{"formula": "rutile titania", "sg": "P4_2/mnm", "case": "Ti-site vacancy complexed with an O-site vacancy (VTi–VO), charge -1, spin 1/2, about C1 symmetry, nucleus: Ti with 6 O at 1.75 to 2.14 Å, 1.98 Å from the atom with the most spin", "xc": "HSE06", "remark": "this charge is never the stable one", "N_p↑ − N_p↓ in the atom's PAW sphere [electrons]": -0.002, "d-projected spin magnetization within the atom's PAW sphere [electrons]": -0.025}